Computed values

crystal	symmetry	system	functional	remark	mean electron effective mass [m_e]
RbKMnF4	I4mm	-	DFT (LDA)	-	0.48
HfS6Se2Sn3	Cm, No. 8	-	GLLB-SC	-	0.40
ordered SnSe0.5Te0.5	-	2D sheet, strained +1% along both in-plane axes	DFT-r2SCAN	doubtful: the k-points may have missed a band edge, or a crossing of bands	0.12
CdMgTe3Zn	P3m1, No. 156	biaxial ε∥ = +1%, (0001) plane	DFT-PBE	-	0.10
BaO6PbSn2	P4/mmm, No. 123	-	DFT (LDA)	-	0.22
InScO3	P3m1	-	DFT (LDA)	-	0.36
ordered Ba0.5Ca0.5TiO3	P4/mmm, No. 123	sheared by +3.6% between the [110] and [001] axes	DFT-PBE	-	0.60
ordered Hf0.25Zr0.75O2	P-4m2, No. 115	under uniaxial strain of +2.4% in the [110] direction, other dimensions fixed	DFT-PBEsol	-	0.79